Crystal; Symmetry; Case; Theory; Remark; Result
Co8RhS8; I4/mmm; Mn_Co, 1 of 16 replaced; PBEsol; -; substitutional energy 0.3 eV
Ir3Ca5S6O6; P-62m; -; PBEsol; -; average volume per atom 17 A^3/atom
HfYP2(11-20); R-3m; 3.8 Å thick film; PBEsol; doubtful; density of states within about 0.2 eV of the Fermi energy 0.495 states/eV per atom
Pd4Pt5IrSi5; C2; middle pair; HSE06; -; density of states within about 0.4 eV of the Fermi energy 0.254 states/eV per atom
FeNb2O6; C2/m; (010) surface, 3.7 Å film; PBEsol; -; γ_surf 0.6 J/m^2
Y2Pt6P; R-3m; (0001) surface, 11.3 Å film; N12; -; density of states within about 0.2 eV of the Fermi energy 0.259 states/eV per atom
Pb4SnS5; C2/m; (010) surface, 4.1 Å film; SevenNet-l3i5 (machine-learned potential); -; γ_surf 0.1 J/m^2
AlCuIrZr; F-43m; -; PBEsol; -; softest optical mode frequency at q = 0 (negative if unstable) 95.10 cm⁻¹
SnTi2Ba3O9; Cmm2; O_i^{0}, 30-atom host supercell; MS-B86bl; -; "calculated widest band gap in the vicinity of the Fermi level 2.806 eV; calculated E_gap (HOMO-LUMO) 2.806 eV"
NbLaSr2N4; Pmn2_1; Sr_i^{0}, 32-atom host supercell; r2SCAN; -; max. displacement of host atoms 0.520 Å
Ir2Mo; Pnma; Ag_Ir (site 2 of 2), 1 of 16 replaced; PBEsol; -; density of states within about 0.4 eV of the Fermi energy 0.623 states/eV per atom
PdCoTi4(110); P4/mmm; 8.5 Å thick film; PBEsol; -; magnetic moment 0.0 μ_B/atom
Bi3In2Ca2; -; (001) thin film, ~10 Å thick ({0001} of the parent hexagonal lattice), outermost In replaced by Tl; LDA; -; calculated VBM–CBM gap 0.0 eV
D0a Pt3Nb(100); -; 6.8 Å thick film; PBEsol; -; vacuum work function 5.2 eV
Ga3CuHf3; C2/m; Ta_Hf (9-fold site), 1 of 18 replaced; r2SCAN+SOC; doubtful: it includes the strain energy of another functional's geometry; substitutional energy 0.9 eV
AlB2-type chromium diboride; -; -; PBEsol; -; magnetic moment 0.2 μ_B/atom